With r2SCAN ΔSCF on HSE06 geometries, we obtain for a Si atom (bonded to 1 O at 1.66 Å, 1 N at 1.70 Å and 2 Si at 2.35 to 2.37 Å; bonded to the added N; 2.7 Å into the Si from the interface) at a regular Si-Si bond with added NH (charge 0; 1.4 Å into the Si from the interface) in a stack of structural model 2 of SiO₂ on (001)-oriented Si (remark: atoms' shifts narrowly missed their lab check; one small model of the interface; the frozen core made Si's shifts 12% too large in test molecules) a core-level Si 2p binding-energy shift (relative to the mean line inside the Si without the defect) of 1.39 eV.